First-principles data

compound & system & method & remark & result \\
\hline
(101)-oriented alpha-cristobalite SiO2 with 4.9 Q3 Si-OH surface sites per nm² & band of the twist of NH2 bonded to N and Ru (mixed with the bend of NH bonded to N and Ru; rock of NH2 bonded to N and Ru; one mode per cell) at the reacting site after the step O-Ru(EtCp)* + N2H4 → O-Ru(NHNH2)* + EtCpH (earlier: Ru(EtCp)(dmpd) binds at O-H and loses dmpd as Hdmpd; dmpd = 2,4-dimethylpentadienyl), cell area 1.6 nm² & DFT (PBEsol) & such values missed their lab check in r2SCAN+rVV10; the product may have lower forms & harmonic wavenumber 1087 cm-1 \\
CH3CH2OH* dissociating to CH3CH2O* + H* on Ru(0001) at 1.9 chd/nm² & 1.59 nm² cell, chd: 1,3-cyclohexadiene & optB88-vdW//rev-vdW-DF2 & the same calculation in rev-vdW-DF2 missed its lab check on clean surfaces' barriers; the clean surface's cell may differ in width & energy of the transition state less that on the clean surface, both relative to the gas -0.12 eV \\